Calculated properties

| formula | symmetry | case | theory | MLIP hydrogen interstitial migration energy for three-dimensional diffusion [eV] |
|---|---|---|---|---|
| Ba2InNbO6 | Fm-3m | ion: H, by: interstitial, directions: 3 | a learned potential (on structures that it relaxed and DFT didn't) | 0.56 |
| Li3NbO4 | #121 | ion: H, by: interstitial, directions: 3 | a learned potential (on structures that it relaxed and DFT didn't) | 0.42 |